Simulation summary

DFT-r2SCAN gives an O atom (bonded to 1 Ga and 2 Zn; 3.75 Å from the defect) at interstitial H (charge +1; as a hydroxyl; nearest metals Ga at 2.5 Å, Ga at 2.6 Å, In at 2.6 Å, In at 2.7 Å and In at 2.7 Å) in a-InGaZnO4 obtained at a quenching rate of 3 K ps⁻¹ (remark: not checked against measurements; a learned potential made the glass; without the cell's charged background, about 0.2 eV higher per unit of positive charge; with the core hole its sign may differ) an initial-state oxygen 1s core-electron binding energy minus its mean value in the film without defects of -0.22 eV and an initial-state O 1s core-level binding energy shift relative to the same atom in the defect-free structure of 0.06 eV.
DFT-r2SCAN predicts that an O atom (bonded to 3 In and 1 Zn; 3.73 Å from the defect) at an O vacancy holding one H (charge -1; as H on metal; the missing O was bonded to 2 In and 1 Ga; nearest metals In at 1.9 Å, Ga at 2.1 Å, In at 2.3 Å, Zn at 2.7 Å and Zn at 3.2 Å) in amorphous In-Ga-Zn-O (In:Ga:Zn = 2:1:1) (remark: not checked against measurements; a learned potential made the glass; it may ionize in a larger cell; metals trap two of the electrons, and in HSE06 such forms are almost never as stable as charge +1; without the cell's charged background, about 0.2 eV higher per unit of positive charge; with the core hole its sign may differ) has an initial-state oxygen 1s core-electron binding energy minus its mean value in the film without defects of -0.08 eV and an initial-state O 1s core-level binding energy shift relative to the same atom in the defect-free structure of -0.10 eV.
DFT-r2SCAN gives an O atom (bonded to 1 In, 1 Ga and 2 Zn; 2.84 Å from the defect) at an O vacancy (charge +2; the missing O was bonded to 1 In, 1 Ga and 2 Zn; nearest metals Zn at 2.4 Å, In at 2.5 Å, Zn at 2.7 Å, Zn at 2.9 Å and Ga at 3.0 Å) in amorphous In-Ga-Zn-O (In:Ga:Zn = 1:1:2) (remark: not checked against measurements; a learned potential made the glass; includes a lasting rearrangement of the glass; without the cell's charged background, about 0.2 eV higher per unit of positive charge; with the core hole its sign may differ) an initial-state oxygen 1s core-electron binding energy minus its mean value in the film without defects of 0.07 eV and an initial-state O 1s core-level binding energy shift relative to the same atom in the defect-free structure of -0.01 eV.
DFT-r2SCAN gives an O atom (bonded to 3 Ga; 2.87 Å from the defect) at interstitial H (charge -1; as H on metal; nearest metals Ga at 1.5 Å, Ga at 1.9 Å, Ga at 3.1 Å, Ga at 3.6 Å and In at 3.8 Å) in amorphous In-Ga-Zn-O (In:Ga:Zn = 2:3:1) (remark: not checked against measurements; a learned potential made the glass; usually not the lowest form at this charge; includes a lasting rearrangement of the glass; without the cell's charged background, about 0.2 eV higher per unit of positive charge; with the core hole its sign may differ) an initial-state oxygen 1s core-electron binding energy minus its mean value in the film without defects of 0.68 eV and an initial-state O 1s core-level binding energy shift relative to the same atom in the defect-free structure of -0.18 eV.